HfO₄Si (I4₁/amd), N at the O position next to N at the O position, defect charge +1, electron spin 1/2, point symmetry ~C1 | HSE06 (remark: a lower, rearranged state exists) | total spin-up minus spin-down population of the Hf atoms: 0.04 electrons | total spin-up minus spin-down population of the N atoms: 0.84 electrons | total spin-up minus spin-down population of the O atoms: 0.09 electrons | total spin-up minus spin-down population of the Si atoms: 0.04 electrons
non-crystalline In-Ga oxide of metal composition In:Ga = 3:1, In atom (neighbours O at 2.09, 2.09, 2.18, 2.26, 2.28 and 2.32 Å; nearest metal Ga at 3.03 Å; 2.67 Å from the defect) at an O vacancy (charge +2; the missing O was bonded to 2 In and 2 Ga; nearest metals Ga at 2.0 Å, Ga at 2.1 Å, In at 2.6 Å, In at 2.7 Å and In at 3.6 Å) | LAK on r2SCAN geometries (remark: such values missed their lab check, which had only other elements; a learned potential made the glass) | ¹¹⁵In C_Q: -246 MHz | η (EFG): 0.55
AlMe2(OiPr) adsorbed on fluorinated rutile SnO2(110), with 4.7 terminal F and 4.7 bridging F per nm², undissociated, 0.78 molecules/nm² | rev-vdW-DF2//r2SCAN+rVV10 (remark: not checked against measurements; the gap nearly closes, so it's sensitive to the cell and method; depends on the slab's thickness; counts from the monomer, though the vapour can be largely dimers; at best metastable, as a reacted form is lower in r2SCAN+rVV10) | E_slab+ads − E_slab − E_ads,free: -1.65 eV
unmodified iridium (111), ordered monolayer of the amine C10H6F17N (R-NH2 → RNH2*, R = 1H,1H,2H,2H-perfluorodecyl), surface density 2.62 molecules per nm², 1 in each cell | rev-vdW-DF2 (remark: this kind of calculation missed its lab check) | height of the monolayer's topmost atom above that of the uncoated surface, excluding hydrogen atoms: 11.1 Å
(0001) face of wurtzite-structure ZnO after hydroxylation, carrying 5.6 OH bridges per nm², surface Zn atom (bonded to 4 O, and to N of the adsorbate; 1.1 Å below the adsorbate-free surface's top heavy atom) beside the adsorbed product of the step O-H* + Sn(iPr)(NMe2)3 → O-Sn(iPr)(NMe2)2* + HNMe2, surface coverage 0.92 nm⁻² | r2SCAN ΔSCF on r2SCAN+rVV10 geometries (remark: its lab check passed, but had no case like this; the slab has an unscreened polarization field; the product may have lower forms) | Zn 2p3/2 final-state shift vs. the substrate line: 0.08 eV
reaction Rh(acac)(cod)* → Rh(cyclo[CH2CH2CHCHCH2CHCHCH])(acac)* + H* on Rh(211) precovered with 11.2 B per nm², 1.78 nm² cell, acac: acetylacetonate, cod: 1,5-cyclooctadiene | optB88-vdW//rev-vdW-DF2 (remark: the same calculation in rev-vdW-DF2 missed its lab check on clean surfaces' barriers; the barrier may be far too high, as the path may not begin at the reactant's lowest pose) | E_TS relative to the gas-phase reactant: -2.00 eV
amorphous 3:1:1 indium-gallium-zinc oxide, O atom (bonded to 2 In and 2 Ga; 3.02 Å from the defect) at an O vacancy holding one H (charge -1; as H on metal; the missing O was bonded to 2 In and 1 Ga; nearest metals In at 2.0 Å, Ga at 2.2 Å, In at 2.3 Å, In at 3.4 Å and Ga at 3.6 Å) | HSE06 on r2SCAN geometries (remark: such values missed their lab check; a learned potential made the glass; metals trap two of the electrons, and in HSE06 such forms are almost never as stable as charge +1) | oxygen-17 quadrupolar coupling C_Q: 4.54 MHz
AlSc (Pm3̄m), Pd at the Al position, Δμ_i ≤ 0 and vacancy E_f ≥ 0 as the only bounds on the rich limits, no limits from other compounds | RPBE on r2SCAN geometries (remark: not checked against measurements) | solution energy of Pd under Sc-rich conditions, relative to bulk Pd: -1.56 eV | solution energy of Pd under Al-rich conditions, relative to bulk Pd: -0.70 eV
bare Ta(110), reaction TaCl5 → TaCl4* + Cl* (dissociative adsorption), 1.23 nm² cell | rev-vdW-DF2//r2SCAN+rVV10 (remark: not checked against measurements) | E_ads of the unreacted molecule (negative = bound): -4.74 eV | reaction energy ΔE, separated reactants → product, at the most favorable site found: -5.34 eV
NiSi (Pnma), bromine trapped by the silicon vacancy, Br coordinated by 6 Ni and 2 Si, vacancy formation energy included, Br referenced to Br₂ gas and removed Si to elemental Si | PBEsol on rescaled r2SCAN geometries (remark: not checked against measurements) | solution energy E_sol excluding zero-point energy: 3.07 eV | dissolution energy with r2SCAN zero-point correction: 3.10 eV
thermal atomic layer deposition of W on W(110) using WBr₅, O₂ and H₂, pulsed in that order, doses: 10 Pa for 2 s then 100 Pa for 10 s then 100 Pa for 10 s, with 5 s purges | a mean-field microkinetic model on optB88-vdW//rev-vdW-DF2 (worse than guessing on published processes) (remark: this model missed its lab check; saturation is unsure, as dense layers rebuild the surface; no growth of W, with solid W17O47 favoured; that may be false, as this functional puts deposition too far uphill) | net growth per cycle (GPC) of W at 100 °C: 0.00 atoms/nm² | net growth per cycle (GPC) of W at 300 °C: 0.00 atoms/nm² | net growth per cycle (GPC) of W at 400 °C: 0.00 atoms/nm²
gaseous GaCl(NH2), name: amidochlorogallium | binary-encounter-Bethe (BEB) theory on G0W0 levels//ωB97X-D3(BJ) (remark: not checked against measurements) | electron energy at the ionization cross section maximum: 72 eV
α-cristobalite SiO2(101) with 4.9 single silanols per nm², etch step (*NH)SiF3 + HF(g) → *NH2 + SiF4(g) (HF breaking the last Si-N back bond), 1.63 nm² cell | r2SCAN+rVV10 (remark: the reference surface relaxed to a lower form; the saddle covers only part of the step) | zero-point contribution to the activation barrier measured from the adsorbed reactant: -0.05 eV | zero-point correction to the barrier measured from the separated reactants: 0.03 eV
α-GaN, In at the Ga position next to Mn at the Ga position, charge +2, spin 1, about C1 symmetry, nucleus: Ga with 4 N at 1.92 to 2.04 Å, 3.24 Å from the atom with the most spin, mean of 2 alike | PBEsol on HSE06 geometries (remark: the isotropic part lacks core polarization) | A_iso(⁶⁹Ga): 25.6 MHz | Ga-69 dipolar hyperfine constant A_dip (A∥ = A_iso + 2A_dip): 2.53 MHz
aqueous conversion of [B(C2H3O2)2(OH)(H2O)] (tetrahedral, singlet, ligand bound by 2 carboxyl O) to [B(C2H3O2)(C2H4O2)(OH)2] (tetrahedral, singlet, ligand bound by 2 carboxyl O, protonated at carboxyl O), balanced by liquid water; ligand, in any protonation state: acetate | ωB97M-V/SMD//B3LYP-D4 with 12 explicit outer waters and a learned potential's vibrations (remark: not checked against measurements; unsure by about 10 kJ/mol) | standard Gibbs energy change (ΔG°, 25 °C): 11.0 kJ/mol
decomposition of SiHCl₃* to SiCl₃* + H* over silicon-terminated NbSi₂(101̄2) with preadsorbed bromine (6.5 atoms/nm²), surface cell area 1.53 nm² | harmonic transition-state theory on r2SCAN+rVV10//rev-vdW-DF2 (remark: the same calculation in rev-vdW-DF2 missed its lab check on clean surfaces' barriers; the surface itself rearranges; the barrier may be too high, as the path starts above the reactants' lowest state; the layer rearranges into a higher form than its reference, and a lower one may exist; may be too fast, as any rise to the separated fragments isn't counted) | log10 k_fwd (s⁻¹) at 200 °C: -3.4 | log10 k_fwd (s⁻¹) at 300 °C: -0.8 | log10 k_fwd (s⁻¹) at 400 °C: 1.0